Q: What does RPBE give for TiSi2 (titanium disilicide) [Fddd] (C54, cell axes b < a < c, all-round equal tensile stress) (remark: past the first instability in r2SCAN)?
A: The hydrostatic tensile stress (at 9.5% mean linear strain) is 19.5 GPa, the hydrostatic tensile stress (at 10% mean linear strain) is 19.5 GPa, the hydrostatic tensile stress (at 10.2% mean linear strain) is 19.6 GPa, the hydrostatic tensile stress (at 10.5% mean linear strain) is 19.6 GPa, the hydrostatic tensile stress (at 11% mean linear strain) is 19.6 GPa and the hydrostatic tensile stress (at 12% mean linear strain) is 19.8 GPa.

Task: estimate the DFT-r2SCAN result for CoAl (cobalt monoaluminide) [Pm-3m] (equitriaxial tensile stress state) (remark: run without spin, though a magnetic state lies lower at the highest stress).
Answer: hydrostatic tensile stress (at 0.8% mean linear strain) 4.62 GPa, hydrostatic tensile stress (at 2% mean linear strain) 10.5 GPa, hydrostatic tensile stress (at 4% mean linear strain) 18.4 GPa, hydrostatic tensile stress (at 6% mean linear strain) 24.2 GPa, hydrostatic tensile stress (at 8% mean linear strain) 28.2 GPa and hydrostatic tensile stress (at 10% mean linear strain) 31.0 GPa